DFT results

trigonal Sc2C (discandium carbide) [P-3m1, No. 164], neutral vacant Sc site, Sc-rich growth conditions by DFT-r2SCAN => formation energy 3.91 eV
YBiO3 [Pnma], neutral Y vacancy, Y-rich by DFT-r2SCAN => formation energy 11.38 eV
double perovskite Cs2AgAuCl6 [I4/mmm, No. 139], neutral vacant Ag site, Ag-rich growth conditions by r2SCAN+rVV10 => formation energy 1.64 eV
PtS2 [R-3m], neutral Pt vacancy, Pt-rich by r2SCAN+rVV10 => formation energy 4.14 eV
triclinic Ba2YGaS5 [P-1, No. 2], neutral vacant S site, under S-rich conditions, 2i site with fractional coordinates -0.01, 0.24, 0.49 by r2SCAN+rVV10 => formation energy 2.70 eV
tetragonal Ba2Cr3As2O2 [I4/mmm, No. 139], neutral vacant O site, O-rich growth conditions by DFT-r2SCAN => formation energy 5.29 eV
LaCo4B [P6/mmm], neutral Co vacancy, site 2c at 1/3 2/3 0, Co-rich by DFT-r2SCAN => formation energy 0.88 eV
orthorhombic BaHfS3 (barium hafnium sulfide) [Pnma, No. 62], neutral vacant Ba site, Ba-rich growth conditions by DFT-r2SCAN => formation energy 7.89 eV
orthorhombic NbSn2 [Fddd, No. 70], neutral vacant Sn site, Wyckoff site 16g, x = 0.12, y = 0.12, z = 0.54, tin-rich environment by DFT-r2SCAN => formation energy 2.36 eV
orthorhombic Ca5Ir [Pnma, No. 62], neutral vacant Ca site, Wyckoff position 8d at (0.19, 0.57, 0.86), in the Ca-rich limit by DFT-r2SCAN => formation energy 1.08 eV
triclinic NaLa(SO4)2 (sodium lanthanum sulfate) [P-1, No. 2], neutral vacant Na site, Na-rich growth conditions by DFT-r2SCAN => formation energy 6.03 eV
rhombohedral CdAlAsSe [R3m, No. 160], neutral vacant Cd site, Cd-rich growth conditions by r2SCAN+rVV10 => formation energy 2.93 eV
CrNbF6 [I4/mmm], neutral Cr vacancy, Cr-rich by r2SCAN+U => formation energy 1.15 eV
monoclinic Cu3GeO2(PO4)2 [P21/m, No. 11], neutral vacant P site, 2e (0.5, 0.25, 0.13), P-rich environment by DFT-r2SCAN => formation energy 11.53 eV
Fe2VGa [Fm-3m], neutral V vacancy, V-rich by DFT-r2SCAN (remark: ends as Fe on V's site beside a vacancy of Fe) => formation energy 1.74 eV
luzonite-type In0.25Ga0.75As, neutral vacant In site, In-rich growth conditions by r2SCAN+rVV10 => formation energy 3.42 eV
orthorhombic ordered TiGe1.5Si0.5 [Pmma, No. 51], neutral vacant Ge site, 2e (0.25, 0, 0.75), Ge-rich environment by DFT-r2SCAN (remark: ends as Si on Ge's site beside a vacancy of Si) => formation energy 0.33 eV
hexagonal Sc3MnGa3Ge2 [P-62m, No. 189], neutral vacant Ge site, Ge-rich growth conditions by DFT-r2SCAN => formation energy 1.70 eV
tetragonal LaB2C2 [P4/mbm, No. 127], neutral vacant La site, La-rich growth conditions by DFT-r2SCAN => formation energy 3.47 eV
B2 RhIn, neutral vacant Rh site, Rh-rich growth conditions by DFT-r2SCAN => formation energy 0.65 eV
tetragonal Ag2MgSnS4 [I-4, No. 82], neutral vacant Mg site, Mg-rich growth conditions by DFT-r2SCAN => formation energy 5.08 eV
hexagonal Nb4GaC2P [P-6m2, No. 187], neutral vacant Ga site, Ga-rich growth conditions by DFT-r2SCAN => formation energy 2.21 eV
triclinic C22H24N4NiO8 [P-1, No. 2], neutral vacant O site, under O-rich conditions, 2i site with fractional coordinates 0.16, 0.53, 0.09 by r2SCAN+rVV10 => formation energy 3.41 eV
rhombohedral Ti5Al2C3 [R-3m, No. 166], neutral vacant C site, C-rich growth conditions, 6c site at fractional coordinates (0, 0, 0.36) by DFT-r2SCAN => formation energy 2.73 eV
zinc-blende Ge0.5Si0.5, neutral vacant Ge site, Ge-rich growth conditions by DFT-r2SCAN (remark: ends as Si on Ge's site beside a vacancy of Si) => formation energy 3.35 eV
orthorhombic GeSe2 (germanium diselenide) [Fdd2, No. 43], neutral vacant Se site, Wyckoff position 16b (0.09, 0.23, 0.09), in the Se-rich limit by r2SCAN+rVV10 => formation energy 1.34 eV
rhombohedral LaNi3 [R-3m, No. 166], neutral vacant La site, La-rich growth conditions, 6c site at fractional coordinates (0, 0, 0.14) by DFT-r2SCAN => formation energy 1.31 eV
chalcopyrite BeSiAs2, neutral vacant Si site, Si-rich growth conditions by DFT-r2SCAN (remark: ends as As on Si's site beside a vacancy of As) => formation energy 3.08 eV
tetragonal Mg2Ir5GaB2 [P4/mbm, No. 127], neutral vacant Ga site, Ga-rich growth conditions by DFT-r2SCAN => formation energy 3.07 eV
tetragonal Ag3PSe4 [I-42m, No. 121], neutral vacant Ag site, Wyck. 4d, frac. coords [0, 0.5, 0.25], Ag-rich regime by r2SCAN+rVV10 (remark: Another defect let the crystal relax to a form that is 10 meV per atom lower, so the crystal is unstable at 0 K) => formation energy 0.05 eV
Sr13Al6Si8O [C2/m], neutral O vacancy, O-rich by DFT-r2SCAN => formation energy 6.16 eV
triclinic SrTi4O8 [P-1, No. 2], neutral vacant Sr site, Sr-rich growth conditions by r2SCAN+U => formation energy 4.49 eV